Simulation summary

bare (100)-oriented TiN relative to amorphous Si3N4 with surface group densities of 4.3 nm⁻² for NH2 and 4.3 nm⁻² for NH, initial uptake of tricarbonyl(trimethylenemethane)ruthenium after the inhibitor HCOOH (100 Pa; a full layer wherever it stays), precursor at 10 Pa
functional: transition-state theory on rev-vdW-DF2//r2SCAN+rVV10 (no better than guessing on published processes)
remark: this method missed its lab check on sticking probabilities; first steps on ideal surfaces, not a film's selectivity; one patch of a glass that a learned potential made; the limits are for a further step that takes 1 s or no time; the slab has a lower form; this approach missed its lab check on selectivity; uptake on Si3N4 is rough; uptake on TiN(100) is rough
lower limit of log10 of the uptake rate on TiN(100) over that on Si3N4 (150 °C): -12.1
lower limit of log10 of the uptake rate on TiN(100) over that on Si3N4 (250 °C): -9.8
lower limit of log10 of the uptake rate on TiN(100) over that on Si3N4 (350 °C): -8.2
upper limit of log10 of the uptake rate on TiN(100) over that on Si3N4 (150 °C): -2.7
upper limit of log10 of the uptake rate on TiN(100) over that on Si3N4 (250 °C): -0.8
upper limit of log10 of the uptake rate on TiN(100) over that on Si3N4 (350 °C): -0.7